First-principles data

| Crystal | Space group | Case | Method | Remark | Result | experimental value |
|---|---|---|---|---|---|---|
| ordered Ga0.5Al0.5P0.75As0.25 | Pmm2 | - | HSE06 | doubtful: it includes the strain energy of another functional's geometry | heat of formation -0.60 eV per atom | - |
| cubic double perovskite Sr2AlTaO6 | - | at 8 GPa | r2SCAN | - | average volume per atom 11.4 Å³/atom | - |
| BeCuP | R-3m | - | PET-OMAD-S (machine-learned potential) | without LO-TO splitting | highest-frequency Γ mode without LO–TO splitting 472 cm⁻¹ | - |
| Al2O3 | P63/mmc | at 4 GPa | PBEsol | - | frequency of the lowest Γ-point optical mode (negative values denote imaginary frequencies) 156.4 cm⁻¹; mean phonon thermal conductivity κ_ph at a temperature of 300 K 19.19 W/(m K); lattice thermal conductivity perpendicular to the c axis at 300 K 18.66 W/(m K); lattice contribution to the c-axis thermal conductivity at 300 K 20.25 W/(m K); lattice thermal conductivity (κ_xx + κ_yy + κ_zz)/3 at 300 K with one isotope per element 19.21 W/(m K) | Al2O3 (corundum, R-3c) at ambient pressure: thermal conductivity = 0.3 W/(cm K) (in the basal plane, 298 K), thermal conductivity = 0.33 W/(cm K) (along c, 298 K); Al2O3 (phase not stated) at ambient pressure: thermal conductivity = 36 W/(m K) (alumina) |
| BaRuNiGe2 | I-4m2 | - | PBEsol | - | heat of formation -0.49 eV per atom | - |
| Ag3Zn | I4/mmm | - | PBEsol | - | average volume per atom 16.0 Å³/atom | - |
| C | Fd-3m | -1.2% biaxial strain in the (110) plane | r2SCAN | - | frequency of the lowest Γ-point optical mode (negative values denote imaginary frequencies) 1332 cm⁻¹; mean phonon thermal conductivity κ_ph at a temperature of 300 K 2619 W/(m K); lattice thermal conductivity (κ_xx + κ_yy + κ_zz)/3 at 300 K with one isotope per element 3710 W/(m K) | unstrained C (diamond, Fd-3m): thermal conductivity = 19.5 W/(cm K) (300 K) |
| Cs2Na3LiF6 | C2 | - | r²SCAN+D3(BJ)-ATM | - | average volume per atom 16.0 Å³/atom | - |
| V3Ag2 | Fmmm | - | r²SCAN+SOC | - | average volume per atom 14.9 Å³/atom | - |
| ZrVI6 | P-31m | at 2 GPa | PBEsol0 | not the ground state | calculated E_g 2.01 eV | - |
| RhAlBr6 | C2 | - | DD-RSH-CAM | - | calculated smallest valence-to-conduction band gap at the same k-point 4.317 eV | - |
| RhPtZnCd | Pmmm | - | PET-MAD-S 1.6 (machine-learned potential) | - | average volume per atom 15.3 Å³/atom | - |